With rev-vdW-DF2, we obtain for Sn₂MoS₂Se₄ in P3m1 (4.5 GPa) a density of states within about 0.2 eV of the Fermi level of 0.206 states/eV per atom.